Simulation summary

compound	case	method	remark	⁷¹Ga quadrupole coupling constant (C_Q) [MHz]	asymmetry parameter η of the electric field gradient tensor
amorphous InGaZnO4 (cooled at 3 K/ps)	Ga atom (bonded to 4 O at 1.82 to 1.86 Å), defect-free, quenched sample 3	r2SCAN	such values missed their lab check; a learned potential made the glass	11.8	0.68